formula & symmetry & system & method & remark & ²⁷Al quadrupolar coupling constant [MHz] \\
\hline
α-aluminium oxide & R$\bar{3}$c & defect pair of a C-on-O substitution and a Cl-on-O substitution, charge 0, spin 1/2, about C1 symmetry, nucleus: Al with 5 O at 1.78 to 2.03 Å and 1 Cl at 2.28 Å, 4.86 Å from the atom with the most spin & PBEsol on HSE06 geometries & the sign means little, as η is near 1 & 4.88 \\
aluminium nitride & - & K-on-Al substitution, charge +1, spin 3/2, about C3v symmetry, nucleus: Al with 4 N at 1.86 to 1.89 Å, 1.89 Å from the atom with the most spin, mean of 6 alike & r2SCAN on HSE06 geometries & a state with opposed spins is lower; the ground state is unsure; the sign means little, as η is near 1 & 4.11 \\